DFT results

rev-vdW-DF2 run on amorphous SiO₂ with 4.1 OH/nm², band of the Si-O stretch of O bonded to Hf and Si (mixed with the bend of OH bonded to Hf and Si; Si-O stretch of OH bonded to Si; the lower in wavenumber of 2 such; one mode per cell) at the reacting site before the step O-H* + (O)2HfCl2* → (O)3HfCl* + HCl (earlier: HfCl4 binds at O-H and loses Cl as HCl, then the grafted group loses Cl as HCl to another O-H), 1.5 nm² surface cell (remark: one small patch, and a learned potential made the glass) finished: mean length of the bonds involved in the stretch = 1.616 Å